tetragonal SnO, substitutional fluorine impurity at the oxygen site, sublattice concentration 1/16 | PBE+D3(BJ) | density of states within about 0.4 eV of the Fermi level 0.069 states/eV per atom